crystal	system	theory	remark	binding energy relative to 2 separated F interstitials 5.1 Å deep in amorphous InGaZnO$_4$ (positive for binding), with the Fermi level at the a-InGaZnO$_4$ VBM [eV]	E$_{bind}$ (>0 if bound) with respect to 2 separate F_i at 5.1 Å inside a-InGaZnO$_4$, E$_F$ at the a-InGaZnO$_4$ mid-gap [eV]
oxygen vacancy with 2 incorporated fluorine atoms near the interface of amorphous SiO$_2$ on amorphous InGaZnO$_4$	3.1 Å from interface 2 on the amorphous InGaZnO$_4$ side	HSE06	one site in one model; a lower structure may be missing; not checked against measurements	3.07	3.07